Computed values

| Crystal | Space group | Case | Theory | Remark | Result |
|---|---|---|---|---|---|
| α-cristobalite SiO2(101) with 4.9 single silanols per nm² | - | surface O atom (bonded to Si, and to Sb of the adsorbate; 0.4 Å below the adsorbate-free surface's top heavy atom) beside the adsorbed product of the step O-H* + SbCl3 → O-SbCl2* + HCl, coverage 0.61 per nm² | r2SCAN on r2SCAN+rVV10 geometries | the product may have lower forms | Bader charge of O (ground state) -1.47 e |
| gaseous As(OMe) | - | name: methoxoarsenic | binary-encounter-Bethe (BEB) theory on G0W0 levels//ωB97X-D3(BJ) | not checked against measurements | electron energy at the peak of the ionization cross section 70 eV |
| amorphous InZnO_x (In/Zn = 1/3) | - | O atom (bonded to 1 In and 3 Zn; 2.52 Å from the defect) at an O vacancy holding one H (charge -1; as H on metal; the missing O was bonded to 2 In and 2 Zn; nearest metals Zn at 2.1 Å, In at 2.2 Å, In at 2.3 Å, Zn at 2.8 Å and Zn at 3.0 Å) | HSE06 on r2SCAN geometries | such values missed their lab check; a learned potential made the glass; it may ionize in a larger cell; metals trap two of the electrons, and in HSE06 such forms are almost never as stable as charge +1 | quadrupole coupling C_Q of ¹⁷O 2.31 MHz |
| 4H-silicon carbide | - | Ag incorporated on the Si sublattice, 4H polytype, charge state -1, S = 1, at the hexagonal Si site, approximately C_3v symmetry | HSE06 hybrid DFT | - | net spin on all the Ag atoms 0.35 electrons; net spin on all the C atoms 1.52 electrons; net spin on all the Si atoms 0.13 electrons |
| Al-doped tetragonal (P42/nmc) ZrO$_2$ with Al on 12.5% of cation sites and compensating vacancies on 3.12% of O sites | - | coherent with the (001) plane of the polar phase at +2% biaxial strain, in its own most stable orientation, one SQS supercell (Zr$_{28}$Al$_4$O$_{62}$) | r2SCAN+rVV10 | the tetragonal cell is distorted, and is tetragonal only on average | volume per cation site 34.57 Å³; mean in-plane stress (positive if tensile) 5.5 GPa |
| AlN (aluminum nitride) | - | complex of Hf incorporated on the Al sublattice and Ti incorporated on the Al sublattice, charge +1, spin 1/2, about Cs symmetry, nucleus: Al with 4 N at 1.88 to 1.93 Å, 2.99 Å from the atom with the most spin | r2SCAN on HSE06 geometries | - | quadrupole coupling eQVzz/h of ²⁷Al 4.13 MHz; net spin on the atom (in its Voronoi cell) 0.009 electrons |
| rutile TiO2 | P42/mnm | Os on Ti's site, charge +4, atom: Ti with 6 O at 1.87 to 2.13 Å, 3.7 Å from the defect | r2SCAN ΔSCF | such values missed their lab check, which had only other elements | core-level Ti 2p binding-energy shift (relative to the perfect crystal) -0.11 eV; initial-state part of the Ti 2p shift (relative to the perfect crystal) -0.16 eV; final-state (screening) part of the Ti 2p shift (relative to the perfect crystal) 0.05 eV |
| amorphous In-Ga-Zn oxide (In:Ga:Zn = 2:1:1) | - | O atom (neighbours Ga at 1.91 Å (which has 4 O), In at 2.21 Å (5 O), In at 2.22 Å (6 O), In at 2.29 Å (6 O); 3.23 Å from the defect) at an O vacancy holding one H (charge 0; as H on metal; the missing O was bonded to 2 In and 1 Ga; nearest metals In at 1.7 Å, Ga at 2.0 Å, In at 2.2 Å, Zn at 3.8 Å and In at 3.9 Å) | r2SCAN meta-GGA | a learned potential made the glass; it may ionize in a larger cell; this form is never the stable one in HSE06 | net s spin on the atom (in its PAW sphere) 0.008 electrons; net p spin on the atom (in its PAW sphere) 0.066 electrons |